Q: What does r²SCAN ΔSCF on r²SCAN+rVV10 geometries give for an N atom (bonded to N and O) of intact adsorbed N2O on fluorinated monoclinic HfO2(001), with 7.6 bridging F per nm² (coverage 0.95 per nm²) (remark: not checked against measurements; one of several forms of this termination; the surface is metastable, as it has a lower form)?
A: The initial-state part of the N 1s shift (relative to N bonded to N and O in gaseous N2O) is 1.09 eV.